Computed values

Within DFT (PBE), the (100) surface of MgZr2TiBi2 [Immm] (4.2 Å film) is found to have a surface energy σ of 0.94 J/m^2.